Calculated properties

1. Y3SbTe2 in P-3m1, 121Sb Mössbauer parameters: r²SCAN+rVV10 Sb isomer shift relative to InSb 1.72 mm/s, quadrupolar coupling constant at the Sb nucleus -0.77 mm/s, zz component of the Sb electric-field-gradient tensor in its principal axis system 1.77 ×10²¹ V/m², antimony electric field gradient (EFG) asymmetry parameter 0.00
2. manganese iron silicide (MnFeSi2) in Fm-3m: r2SCAN magnetic moment per atom 0.12 μB per atom
3. calcium magnesium iron oxide (Ca2MgFeO6) in C2/m: r²SCAN+U average Bader charge of Ca 1.62 e, average Bader charge of Mg 1.76 e, average Bader charge of Fe 2.03 e, average Bader charge of O -1.17 e
4. intermetallic Sc4ZrZn in P4/mmm: r2SCAN ΔEf -0.09 eV/atom
5. tantalum niobium selenide (Ta2NbSe6) in C2/m: r²SCAN+rVV10 mean atomic volume 22.7 Å^3/atom
6. Mg5PtAu2 in Pbam: r2SCAN n(Pt 5d) per atom summed over filled states 9.5, band center ε_5d − EF of occupied Pt states -3.27 eV, n(Au 5d) per atom summed over filled states 9.8, band center ε_5d − EF of occupied Au states -5.13 eV
7. intermetallic LiMg3Ag in Cmcm: r2SCAN n(Ag 4d) per atom summed over filled states 9.9, band center ε_4d − EF of occupied Ag states -5.32 eV
8. intermetallic ScZr2Zn in P4mm: r2SCAN dNN(Sc–Zn) 2.88 Å, dNN(Zr–Zn) 2.92 Å, first-neighbor distance r(Zr–Zr) 3.17 Å
9. barium calcium magnesium telluride (BaCa2MgTe4) in Cmcm: r²SCAN+rVV10 slope of Eg versus pressure -64.7 meV/GPa, calculated band gap volume deformation potential 2.30 eV, calculated hydrostatic deformation potential of the lowest direct gap (dE/d ln V) 1.87 eV, bulk modulus 35.5 GPa
10. intermetallic Mg7Cu2Ga2 in C2/m: r2SCAN average Bader charge of Mg 1.32 e, average Bader charge of Cu -1.81 e, average Bader charge of Ga -2.80 e
11. cesium lanthanum neptunium selenide (Cs3LaNp2Se6) in C2/m: r²SCAN+rVV10 b-axis electron effective mass 0.39 m0, electron effective mass along the a axis 0.39 m0, effective mass of electrons along the ab-plane normal 0.65 m0
12. cesium scandium zirconium telluride (Cs2Sc2ZrTe6) in C2/m: r²SCAN shifted to the HSE06 gap + SOC long-wavelength index of refraction 2.85, high-frequency dielectric constant 8.12, index of refraction n for 589 nm light 3.23, long-wavelength Δn 0.475, birefringence Δn at 589 nm 0.444, photon energy hν at the 1 per micron onset of direct absorption 1.25 eV